Calculated properties

[r2SCAN] B3Sb2P (Cmc21): enthalpy of formation = 0.10 eV/atom
[PET-MAD-S 1.6 (machine-learned potential)] Zn6Pd3Nb2Zr (Imm2): average volume per atom = 15.4 Å3/atom